Within r²SCAN, hexagonal barium calcium silicide (BaCaSi₄) (space group P6/mmm) is found to have a heat of formation of -0.36 eV/atom.